Calculated properties

V_O near the interface of amorphous Al2O3 deposited on monolayer MoS2 (3.7 Å into the amorphous Al2O3 from interface 1, at a site bonded to 3 Al) was studied in HSE06+D3(BJ) (remark: one site in one model; includes a wider rearrangement of the stack; the defect moves or rebonds away from this site; not converged with the cell's size; a lower structure may be missing; this method missed its lab check), where its effective U for charge state +1 equals -1.32 eV.

Within r²SCAN, interstitial H near the interface of nitrided SiO2 on Si(110) (0.5 Å into the amorphous SiO2 from interface 1, bonded to 1 N at charge +1, bonded to 1 Si at charge -1) (remark: one site in one model; the H stays a proton, with its electrons on the stack's own atoms; the same calculation in HSE06 missed its lab check) is found to have an effective U for charge state 0 of -0.56 eV.